HSE06+D3(BJ) gives an O vacancy near the interface between amorphous SiO2 and monolayer MoS2, SiO2 on top (4.5 Å into the amorphous SiO2 from interface 1, total charge 0, reaction: Si-Si + H2 → Si-H + H-Si) (remark: one path at one site in one model; may include a change elsewhere in the stack; not checked against measurements) a forward barrier of 2.69 eV, a reverse barrier of 2.83 eV and a reaction energy (final less initial state) of -0.14 eV. ωB97X-D3(BJ) predicts that the transition state of the gas-phase protolysis TiCpCl3 + N2H4 → Ti(NH2NH)CpCl2 + HCl (spin multiplicity 1, reaction step 1/2) has a H-Cl distance (bond that the reaction forms) of 1.99 Å and a H-Cl Mayer bond order (bond that the reaction forms) of 0.26. r²SCAN gives an In atom (bonded to 6 O; 3.81 Å from the defect) at an O vacancy holding two H (charge +2; as one H on metal and a hydroxyl; the missing O was bonded to 2 In and 1 Ga; nearest metals Ga at 1.7 Å, In at 2.3 Å, In at 2.9 Å, In at 3.3 Å and Zn at 3.4 Å) in non-crystalline In–Ga–Zn oxide with [In]:[Ga]:[Zn] = 3:1:1 (remark: not checked against measurements; a learned potential made the glass; includes a lasting rearrangement of the glass; without the cell's charged background, about 0.2 eV higher per unit of positive charge; with the core hole its sign may differ) an initial-state In 1s binding-energy shift (relative to its element's mean in the defect-free film) of -0.21 eV and an initial-state In 1s binding-energy shift (relative to the same atom without the defect) of 0.02 eV. HSE predicts that a near-interface Si dangling bond with three O back-bonds at SiO2/Si-strained Si0.75Ge0.25(110) (4.3 Å into the amorphous SiO2 from interface 2, total charge 0, reaction: Si-H + HCl → Si-Cl + H2) (remark: one path at one site in one model; an end point may not be fully relaxed; not checked against measurements) has a reverse barrier of 2.54 eV. HISS predicts that the point defect P_{Si} in zircon (ZrSiO4) (net magnetization 1 μB (q = 0), 0 μB (q = -1), metastable geometry for q = 0) (remark: one charge is never the lowest (negative U); it has rearranged away from the named sites; this method missed its lab check) has a transition level above valence band (0/-1) of 5.34 eV and a transition level below conduction band (0/-1) of 2.07 eV. ωB97M-V/C-PCM//B3LYP-D4 gives the aqueous reaction H2O2 + Si(OH)3(OAs(OH)2) → Si(OH)3(OOH) + As(OH)3 (undissociated molecules at 1 mol/L in pure water, no explicit solvent) (remark: checked against only a few measurements) a Gibbs energy of reaction at 25 °C of 16.2 kJ/mol. ωB97M-V/SMD//B3LYP-D4 predicts that the cleavage of the Si–N bond of the silicon nitride cluster model SiF3-NHSiH3 by HF in aqueous solution (1 extra explicit H2O, etchant concentration 1 mol/L, stepwise via adduct) (remark: this method missed its lab check; the change with temperature is unreliable; rough, as its top isn't a saddle; ωB97M-V's Si-N barriers are far below those from measured etch rates) has a Gibbs energy barrier at 80 °C (largest rise from the reactants or any minimum reached first) of 55.6 kJ/mol and a log10 of the Eyring rate per bond in s⁻¹ (80 °C, 1 mol/L of etchant) of 4.6. r²SCAN gives H_int in a-InGaSnZnO, In:Ga:Sn:Zn = 2:1:1:2 (average of O sites with first-shell composition Ga1Zn3) (remark: a learned potential made the glass; not checked against measurements) an energy relative to the average O site (charge +1) of 0.16 eV. DD-RSH-CAM predicts that the point defect Pt_{Si} in zircon-type hafnium orthosilicate has a zero phonon line (electron capture at charge 0) of 4.84 eV, a relaxation energy (electron capture at charge 0) of 1.71 eV, a mean phonon energy (electron capture at charge 0) of 75 meV, a lower bound on the Huang Rhys factor (electron capture at charge 0) of 22.9, a classical barrier to nonradiative capture (electron capture at charge 0) of 1.43 eV and an emission peak if radiative (electron capture at charge 0) of 3.13 eV. HSE predicts that the point defect Y_{Bi} in α-bismuth(III) telluride (μi = μi(pure element) for every species) (remark: a hybrid suits this metal reservoir poorly; not checked against measurements) has a formation energy with Fermi level in mid gap of -3.46 eV, a most stable charge with Fermi level in mid gap of 0.00 e and a formation energy with Fermi level at valence band top (charge 0) of -3.46 eV. PBEsol (partly with r2SCAN force constants) + T-matrix and Boltzmann transport gives Zn on Ga's site in α-Ga2O3 [R-3c] (charge +1, 2 unpaired electrons, no free-carrier scattering, averaged over directions) (remark: the same calculation in r2SCAN missed its lab check on dopants that give free carriers; the defect's scattering is probably a little low; leaves out scattering by the defect's spin or reorientation; the change in the bonds probably reaches beyond the atoms calculated; sensitive to a small gap between the defect's levels) a lattice thermal conductivity at 300 K (1e17 defects/cm³) of 15.3 W/(m K), a lattice thermal conductivity at 300 K (1e18 defects/cm³) of 15.2 W/(m K), a lattice thermal conductivity at 300 K (1e19 defects/cm³) of 15.1 W/(m K), a lattice thermal conductivity at 300 K (1e20 defects/cm³) of 14.1 W/(m K) and a lattice thermal conductivity at 300 K (1e21 defects/cm³) of 9.81 W/(m K). binary-encounter-Bethe (BEB) theory on G0W0 levels//ωB97X-D3(BJ) predicts that gaseous NOI (name: iodooxonitrogen) (remark: not checked against measurements) has an electron energy at the peak of the ionization cross section of 66 eV. r2SCAN on r2SCAN+rVV10 geometries gives a C atom (in C3H9Si; bonded to 3 H and Si; one of 3 alike) of the adsorbed product of the step N-H* + SiMe3(NMe2) → N-SiMe3* + HNMe2 on θ-TaN(0001), with a full layer of NH in the places of the next N (1.12 nm⁻² coverage) (remark: an idealized termination; the program warned about the relaxation's electronic state; the product may have lower forms) a Bader charge of C (ground state) of -0.69 e. r²SCAN predicts that an O atom (bonded to 1 In and 2 Ga; 3.17 Å from the defect) at an O vacancy (charge 0; the missing O was bonded to 3 Ga; nearest metals Ga at 1.5 Å, In at 2.2 Å, Ga at 2.8 Å, Ga at 2.9 Å and Ga at 3.4 Å) in amorphous indium-gallium oxide (1:2 In:Ga) (remark: not checked against measurements; a learned potential made the glass; with the core hole its sign may differ) has an initial-state O 1s binding-energy shift (relative to its element's mean in the defect-free film) of -0.27 eV and an initial-state O 1s binding-energy shift (relative to the same atom without the defect) of -0.42 eV. r2SCAN+rVV10//rev-vdW-DF2 predicts that atomic H adsorbed on Ru(10-15) precovered with 1.2 dmpd per nm² (1.69 nm² cell, dmpd: 2,4-dimethylpentadienyl) (remark: the same calculation in rev-vdW-DF2 missed its lab check on clean surfaces) has a formation energy (against H2(g)) of -0.75 eV. r2SCAN+rVV10 predicts that the band of the antisymmetric Si-Cl stretch of Cl bonded to Si (one mode per cell) at the reacting site after the step SiH2Cl2(g) → SiHCl2* + H* (at an adatom and the nearest rest atom (bare Si and bare Si)) on clean Si(111) 2×2 adatom reconstruction (1.5 nm² surface cell) (remark: not checked against measurements; the product may have lower forms) has an infrared intensity (per cell, field normal to the surface) of 1.1 km/mol. PBEsol on HSE06 geometries predicts that the point defect Se_{O} in alpha-aluminium oxide (charge +1, spin 1/2, about C2 symmetry, nucleus: O with 4 Al at 1.83 to 1.98 Å, 2.92 Å from the atom with the most spin, mean of 2 alike) (remark: this charge is never the stable one) has an isotropic ¹⁷O hyperfine coupling a of -2.51 MHz, an axial ¹⁷O hyperfine coupling b (A∥ = a + 2b) of -2.32 MHz, a quadrupole coupling eQVzz/h of ¹⁷O of -2.40 MHz and a net spin on the atom (in its Voronoi cell) of 0.014 electrons. LAK on r2SCAN geometries gives a Ga atom (bonded to 4 O; 3.94 Å from the defect) at interstitial H (charge -1; as H on metal; nearest metals Zn at 1.7 Å, Zn at 1.9 Å, Zn at 2.5 Å, Zn at 2.8 Å and Zn at 3.1 Å) in non-crystalline In–Ga–Zn oxide with [In]:[Ga]:[Zn] = 2:1:3 (remark: such values missed their lab check; a learned potential made the glass; usually not the lowest form at this charge; includes a lasting rearrangement of the glass) a quadrupole coupling C_Q of ⁷¹Ga of 4.3 MHz. rev-vdW-DF2//r2SCAN+rVV10 gives the reaction Hf(CO)2* + 4 F* → Hf vacancy + HfF4(CO)2(g) at a top Hf atom (originally bonded to 6 F; already out on the surface, 6.3 Å from its lattice site) on fluorine-terminated m-HfO2(-111) with a F surface density of 18.3 nm⁻² (reconstructed surface, 1.31 nm² cell) (remark: not checked against measurements; the surface has many rebuilt forms, and lower ones may exist; the surface is metastable, as it has a lower form) a desorption energy of the etch product of 2.24 eV. r²SCAN gives S on the Si site at the coincidence interface between tetragonal WSi2(110) and Ta-terminated TaN(0001) in the WC structure (solute occupying the most compressed Si site, one per 0.71 nm², surface cells matched 4:9, rotated by 0.2°, TaN strained 3.1% and 2.3%) (remark: not checked against measurements; an idealized interface, with no sites tried inside the TaN) a segregation energy from a substitutional site in bulk WSi2 (negative if bound) of -0.31 eV. r2SCAN+rVV10//rev-vdW-DF2 gives Al(CH3CH(CH2)CH3)2I adsorbed on Al/Cu-terminated θ-CuAl2(101) (remark: the same calculation in rev-vdW-DF2 missed its lab check on binding energies; some starts fell apart, so it may be short-lived) a harmonic free energy of adsorption at 10 Pa (200 °C) of -0.27 eV, a harmonic free energy of adsorption at 10 Pa (300 °C) of 0.02 eV and a harmonic free energy of adsorption at 10 Pa (400 °C) of 0.31 eV. RPBE ΔSCF on r2SCAN+rVV10 geometries gives a C atom (bonded to 3 C, and to Ru of the surface) of intact adsorbed (2,4-dimethylpentadienyl)(ethylcyclopentadienyl)ruthenium on pristine RuAl (110) facet (1.00 nm⁻² coverage) (remark: its lab check passed, but had no case like this; partly dissociated, with a bond stretched by over 18%) a core-level C 1s binding energy (from the Fermi level, calibrated to one measured line) of 284.66 eV. binary-encounter-Bethe (BEB) theory on G0W0 levels//ωB97X-D3(BJ) gives gaseous TiO(OH) (name: hydroxooxotitanium) (remark: not checked against measurements) a peak total electron-impact ionization cross section of 8.33 Å² and an electron energy at the peak of the ionization cross section of 86 eV. GGA-PBEsol predicts that the band of the Ge-O stretch of O bonded to Ge and Mo (one mode per cell) at the reacting site before the step MoO2Cl* → MoO2* + Cl* (earlier: MoO2Cl2 dissociates at its bond to Cl) on bare p(2x2) Ge(100) slab with buckled Ge–Ge dimers (1.3 nm² surface cell) (remark: not checked against measurements) has an infrared intensity (per cell, field normal to the surface) of 4.9 km/mol. rev-vdW-DF2//r2SCAN+rVV10 gives the etch step (*N)3SiF + HF(g) → (*N)2SiF2 + *NH (HF breaking the Si-N back bond) on (10-10)-oriented β-Si3N4 covered by NH2 and NH species at respective areal densities of 4.5 and 4.5 per nm² (cell area 1.32 nm²) (remark: r2SCAN+rVV10 missed its lab check on barriers; a higher saddle may lie on the way) an activation barrier (from the adsorbed state) of 1.79 eV, a transition-state energy (relative to the separated reactants) of 0.86 eV and a reverse barrier of 1.23 eV. r2SCAN + T-matrix and Boltzmann transport gives the point defect Au_{Zn} in zincite (zinc(II) oxide) (off-centre Au configuration, q = +1, n_def = 1 × 10^20 cm^-3, phonon–electron scattering omitted, directional avg.) (remark: this method missed its lab check on dopants that give free carriers; sensitive to a small gap between the defect's levels) a lattice thermal conductivity at 300 K (with only the defect's mass change) of 30.5 W/(m K). harmonic transition-state theory on optB88-vdW//rev-vdW-DF2 gives the reaction Ru(CO)4* → Ru(CO)3* + CO* on Ru/Si-terminated CsCl-type RuSi(110) precovered with 16.5 Ru per nm² (supercell area of 0.97 nm²) (remark: the same calculation in rev-vdW-DF2 missed its lab check on clean surfaces' barriers; the program warned about an electronic state; may be too fast, as any rise to the separated fragments isn't counted) a log10 of the reaction probability per collision from the gas (300 °C) of 0.0. r²SCAN gives Ni interstitial in a-TiSi2O6 (EF = Eg/2 above the VBM) (remark: not checked against measurements; a learned potential made the glass) a most stable charge state of 2 e. HSE predicts that the point defect Pt_{i} in alpha-quartz silicon dioxide [P3221, No. 154] (μi = μi(pure element) for every species) (remark: a lower state may be missing; a hybrid suits this metal reservoir poorly; not checked against measurements) has a formation energy with Fermi level at valence band top (charge +2) of -0.70 eV. optB86b-vdW on r2SCAN geometries predicts that vacancy-mediated indium diffusion in hexagonal molybdenum monophosphide (MoP) [P-6m2, No. 187] (Mo-substitutional, in a pair with V_Mo, rich limits at Δμi = 0 or zero vacancy formation energy, whichever is reached first, without other compounds) (remark: the same calculation in r2SCAN missed its lab check; a structure wasn't relaxed in its final electronic state; a saddle isn't fully relaxed; diffusion in real samples may be far faster) has an activation energy of diffusion with equilibrium vacancies (Mo-rich) of 5.80 eV and an activation energy of diffusion with equilibrium vacancies (P-rich) of 4.43 eV. DFT-LDA gives a bilayer of BiTeI (I-Bi-Te from the bottom) on BiTeI (Te-Bi-I from the bottom) in AbC AbC stacking (stacking sequence read from the bottom up, capital letters denote anions) (remark: not checked against measurements) a computed band gap of 1.34 eV. HSE gives Ti on Al's site in InAl3P4 [P-43m] (an ordered alloy) a distance from the Ti atom to its nearest neighbour, P (charge +1) of 2.39 Å, a displacement of the Ti atom from the lattice site (charge +1) of 0.01 Å, a distance from the Ti atom to its nearest neighbour, P (charge 0) of 2.45 Å, a displacement of the Ti atom from the lattice site (charge 0) of 0.01 Å, a distance from the Ti atom to its nearest neighbour, P (charge -1) of 2.49 Å and a displacement of the Ti atom from the lattice site (charge -1) of 0.01 Å.